Computed values

clean NiSi(010) surface (indexed in Pnma with b as the shortest axis), surface Ni atom (bonded to 4 Si, and to Cl and W of the adsorbate; 0.3 Å above the adsorbate-free surface's top heavy atom) beside reacted WCl5 (split into Cl4W (on Ni and Si) and Cl (on Si)), adsorbed at an areal density of 0.89/nm² by r²SCAN ΔSCF on r²SCAN+rVV10 geometries (remark: its lab check passed, but had no case like this; the thin slab distorts; the surface is metastable, as it has a lower form; other products may be lower) => core-level Ni 2p3/2 binding-energy shift (relative to the substrate's own line) -0.74 eV, initial-state part of the Ni 2p3/2 shift (relative to the substrate's own line) -0.69 eV, final-state (screening) part of the Ni 2p3/2 shift (relative to the substrate's own line) -0.05 eV